According to r2SCAN+rVV10, the reaction Ti-O + NH3 → Ti-NH2 + H-O of one molecule with one Ti-O bond in a-TiSi<sub>2</sub>O<sub>6</sub> (at one 2.18 Å bond picked for a low product, with the attacked Ti bonded to 6 O, and the leaving O to 3 Ti at angles of 92° and 98° to the bond, in the product) (remark: a learned potential made the glass; other bonds change too) has a distance of the departing oxygen atom from the attacked titanium atom of 3.72 Å, a separation between the Ti under attack and the incoming molecule's N of 2.10 Å, a distance between the N of the molecule and the transferred H of 3.72 Å and a leaving O–transferred H separation of 0.97 Å.